First-principles data

r2SCAN + T-matrix and Boltzmann transport run on ZnTe in F-43m, F on Te's site, charge +1, F relaxed off the site, no free-carrier scattering, 1e20 defects/cm³ (remark: this method missed its lab check on dopants that give free carriers; the defect's scattering is probably a little low) finished: lattice thermal conductivity at 300 K (with only the defect's force-constant change) = 6.57 W/(m K)
PBEsol (partly with r2SCAN force constants) + T-matrix and Boltzmann transport run on α-Ga2O3, As_{O}, orientationally averaged, 1×10²⁰ cm⁻³ defects in the +5 charge state, As displaced on relaxation into an interstitial–vacancy-like pair, without phonon–carrier scattering (remark: the same calculation in r2SCAN missed its lab check on dopants that give free carriers; the defect's scattering is probably a little low) finished: lattice thermal conductivity at 300 K (with only the defect's force-constant change) = 8.63 W/(m K)